| crystal | symmetry | system | method | remark | result |
|---|---|---|---|---|---|
| zinc-blende ZnSe | - | nickel interstitial migration, q=0 | HSE | this method missed its lab check | barrier to long-range migration in 3D 0.51 eV |
| As4 Cd1 Ga4 Se1 | R3m, #160 | self-trapped hole | r²SCAN | no self-trapped carrier was found | polaron self-trapping energy 0.00 eV |
| ferroelectric orthorhombic HfO2 | - | complex formed by titanium on the hafnium site and the hafnium vacancy (TiHf–VHf) | HSE | Ti_Hf–v_Hf(-6) may not be converged; Ti_Hf–v_Hf can rearrange into a lower defect | net magnetic moment of the defect with charge -6 2 Bohr magnetons |
| Ag2 Cu1 P1 S4 | I-4, #82 | sulfur vacancy (VS), at the chemical potential limit most favorable to the defect | r2SCAN with HSE06 band edges | further charges may be stable | midgap formation energy 1.20 eV |
| As3 Ga2 In1 | Cc, #9 | gallium on the indium site (GaIn), at the chemical potential limit most favorable to the defect | r2SCAN+rVV10 with HSE06 band edges | - | midgap formation energy 0.03 eV |
| Al2 B3 H1 O8 | Pnma, #62 | (1 0 0) facet, terminated by H (out of O3H) over O, 2 Al, 2 O, 3 O (out of O3H) and 2 O, from the bulk band edges | r²SCAN | - | E_vac − E_CBM 1.14 eV |
| B1 AlN | - | nitrogen on the aluminum site (NAl) | r2SCAN with HSE06 band edges | - | number of unpaired electrons in the +2 charge state 0.00; number of unpaired electrons in the +1 charge state 1; number of unpaired electrons in the 0 charge state 0.00; number of unpaired electrons in the -2 charge state 0.00; number of unpaired electrons in the -3 charge state 1; number of unpaired electrons in the -4 charge state 0.00 |
| Mg(Al0.25Rh0.75)2O4 | Fd-3m, #227 | random alloy | HSE | - | calculated E_gap 3.40 eV |